Simulation summary

According to r2SCAN, Ge in +1% strained Si(001) in the presence of Sb (Δμ = −0.2 eV) has a clearing potential of -1.10 eV, a distance to a phase boundary of 0.89 eV and a segregation energy of -0.0493 eV.